| crystal | case | method | remark | vertical trap level E_T − E_V(a-InGaZnO₄) for charge +2 → +1 [eV] | Franck-Condon shift in the final state of the +2 → +1 charge transition [eV] | ΔQ between the relaxed geometries of charge states +2 and +1 [amu^½ Å] |
|---|---|---|---|---|---|---|
| N-on-O substitutional defect near the amorphous SiO₂/amorphous InGaZnO₄ heterointerface | d = 5.5 Å from interface 1 into a-SiO₂, local coordination 2 × Si | HSE06 | one site in one model; a metastable level; not converged with the cell's size; this method missed its lab check; includes rebonding | 3.40 | 1.80 | 9.1 |